aqueous half-reaction [RuO3(OH)(H2O)] + e⁻ ⇌ [RuO3(OH)(H2O)]⁻ | LC-ωPBE-D3(BJ)/SMD//B3LYP-D4 with no outer waters and a literature proton hydration energy (remark: the same calculation in ωB97M-V/SMD missed its lab check; the method's mean absolute error on like measurements is 0.44 V) | E°_red (vs. SHE) 1.45 V
aqueous half-reaction [VO(OH)(H2O)4]²⁺ + H⁺ + e⁻ ⇌ [VO(H2O)5]²⁺ | ωB97M-V/C-PCM//B3LYP-D4 with no outer waters (remark: the same calculation in ωB97M-V/SMD missed its lab check) | E°_red (vs. SHE) 1.93 V
aqueous half-reaction [Pd(OH)3(H2O)3]⁺ + 2 H⁺ + 2 e⁻ ⇌ [Pd(OH)(H2O)3]⁺ + 2 H2O | ωB97M-V/SMD//B3LYP-D4 with 12 explicit outer waters (remark: the method's mean absolute error on like measurements is 0.19 V) | E°_red (vs. SHE) 1.62 V
the aqueous half-reaction [WO(OH)3(H2O)2] + H⁺ + e⁻ ⇌ [W(OH)4(H2O)2] | PBE0-D3(BJ)/SMD//B3LYP-D4 with 12 explicit outer waters (remark: the method's mean absolute error on like measurements is 0.19 V) | E°_red (vs. SHE) -0.87 V
electrode reaction [Ru(SO₄)(H₂O)₅]⁺ + e⁻ = [Ru(SO₄)(H₂O)₅] in aqueous solution, ligand, in any protonation state: sulfate | ωB97M-V/C-PCM//B3LYP-D4 with no outer waters and a literature proton hydration energy (remark: the same calculation in ωB97M-V/SMD missed its lab check; a structure keeps a stray imaginary mode) | E°_red (vs. SHE) 0.90 V
aqueous half-reaction [CoCl4(H2O)2]⁻ + e⁻ ⇌ [CoCl4]²⁻ + 2 H2O | ωB97M-V/SMD//B3LYP-D4 with 12 explicit outer waters (remark: the method's mean absolute error on like measurements is 0.19 V; a closed shell was kept, though an open one is lower) | E°_red (vs. SHE) 1.84 V
aqueous half-reaction [RuF2(OH)3(H2O)]⁻ + e⁻ ⇌ [RuF2(OH)3(H2O)]²⁻ | ωB97M-V/C-PCM//B3LYP-D4 with no outer waters and a literature proton hydration energy (remark: the same calculation in ωB97M-V/SMD missed its lab check) | E°_red (vs. SHE) -0.39 V
aqueous half-reaction [Ce(HO2)(H2O)7]³⁺ + e⁻ ⇌ [Ce(HO2)(H2O)6]²⁺ + H2O, ligand, in any protonation state: peroxide | PBE0-D3(BJ)/SMD//B3LYP-D4 with no outer waters and a literature proton hydration energy (remark: the same calculation in ωB97M-V/SMD missed its lab check; the method's mean absolute error on like measurements is 0.38 V) | E°_red (vs. SHE) 1.75 V
aqueous half-reaction [Te(OH)6] + 2 e⁻ ⇌ [TeO2(OH)2]²⁻ + 2 H2O | LC-ωPBE-D3(BJ)/SMD//B3LYP-D4 with no outer waters and a literature proton hydration energy (remark: the same calculation in ωB97M-V/SMD missed its lab check; the method's mean absolute error on like measurements is 0.44 V) | E°_red (vs. SHE) 0.03 V
the aqueous half-reaction [Ir(OH)6]²⁻ + H⁺ + e⁻ ⇌ [Ir(OH)5(H2O)]²⁻ | r²SCAN-D4/SMD//B3LYP-D4 with 12 explicit outer waters (remark: the method's mean absolute error on like measurements is 0.30 V) | E°_red (vs. SHE) 0.15 V
reduction half-reaction [WO₂(OH)(H₂O)₃]⁺ + H⁺ + e⁻ ⇌ [WO(OH)₂(H₂O)₃]⁺ in aqueous solution | r²SCAN-D4/SMD//B3LYP-D4 with 12 explicit outer waters (remark: the method's mean absolute error on like measurements is 0.30 V) | E°_red (vs. SHE) -0.73 V
aqueous [Sn(OH)₃(H₂O)₃]⁺/[Sn(OH)₃]⁻ redox couple (2 e⁻, 3 H₂O released on reduction) | ωB97M-V/SMD//B3LYP-D4 with no outer waters and a literature proton hydration energy (remark: this method missed its lab check; the method's mean absolute error on like measurements is 0.49 V) | E°_red (vs. SHE) 0.15 V
aqueous half-reaction [Cu(C2H3N)(H2O)5]²⁺ + e⁻ ⇌ [Cu(C2H3N)(H2O)3]⁺ + 2 H2O, ligand, in any protonation state: acetonitrile | ωB97M-V/C-PCM//B3LYP-D4 with no outer waters and a literature proton hydration energy (remark: the same calculation in ωB97M-V/SMD missed its lab check) | E°_red (vs. SHE) 1.14 V
aqueous half-reaction [SnCl2(H2O)4]²⁺ + 2 e⁻ ⇌ [SnCl2(H2O)2] + 2 H2O | ωB97M-V/SMD//B3LYP-D4 with no outer waters and a literature proton hydration energy (remark: this method missed its lab check; the method's mean absolute error on like measurements is 0.49 V) | E°_red (vs. SHE) 0.97 V
aqueous half-reaction [Cr(OH)3(H2O)3] + H⁺ + e⁻ ⇌ [Cr(OH)2(H2O)2] + 2 H2O | PBE0-D3(BJ)/SMD//B3LYP-D4 with 12 explicit outer waters (remark: the method's mean absolute error on like measurements is 0.19 V) | E°_red (vs. SHE) -0.42 V
aqueous half-reaction [MoF2(OH)3(H2O)]⁻ + H⁺ + e⁻ ⇌ [MoF2(OH)2(H2O)2]⁻ | LC-ωPBE-D3(BJ)/SMD//B3LYP-D4 with no outer waters (remark: the same calculation in ωB97M-V/SMD missed its lab check; the method's mean absolute error on like measurements is 0.44 V) | E°_red (vs. SHE) -0.40 V